Within r2SCAN meta-GGA, a Zn atom (bonded to 3 O; 3.75 Å from the defect) at an O vacancy (charge +2; the missing O was bonded to 4 Zn; nearest metals Zn at 2.1 Å, Zn at 2.4 Å, Zn at 2.5 Å, Zn at 3.1 Å and Zn at 3.2 Å) in amorphous In-Zn oxide (In:Zn = 1:5) (remark: such values missed their lab check; a learned potential made the glass; includes a lasting rearrangement of the glass) is found to have a quadrupole coupling C_Q of ⁶⁷Zn of 51.8 MHz and a field-gradient asymmetry η of 0.04.

A Zn atom (bonded to 3 O at 1.86 to 2.02 Å) in amorphous Ga-Zn oxide (Ga:Zn = 1:5) (defect-free, quenched sample 4) was studied in LAK on r2SCAN geometries (remark: such values missed their lab check; a learned potential made the glass; the sign means little, as η is near 1), where its quadrupole coupling C_Q of ⁶⁷Zn equals 40.8 MHz.

Within r2SCAN with semicore states, a Zn atom (bonded to 4 O at 1.94 to 2.01 Å) (the higher in coupling of 2 such) in amorphous gallium-zinc oxide (1:1 Ga:Zn) (defect-free quenched configuration #8) (remark: such values missed their lab check; a learned potential made the glass) is found to have a quadrupole coupling C_Q of ⁶⁷Zn of -8.6 MHz.